| crystal | space group | method | result |
|---|---|---|---|
| MgGaAlSe$_4$ | I-4 | DFT-r2SCAN | powder SHG coefficient 14.2 pm/V; largest nonlinear optical coefficient d with fundamental and second harmonic polarised in the same direction 19.4 pm/V; Miller's ratio 0.166 pm/V |
| Gd$_2$ZnTiO$_6$ | P2$_1$/c | DFT-r2SCAN | Gd root mean square displacement (1D RMSD) at 298 K 0.072 Å; Zn root mean square displacement (1D RMSD) at 298 K 0.075 Å; Ti root mean square displacement (1D RMSD) at 298 K 0.065 Å; O root mean square displacement (1D RMSD) at 298 K 0.079 Å |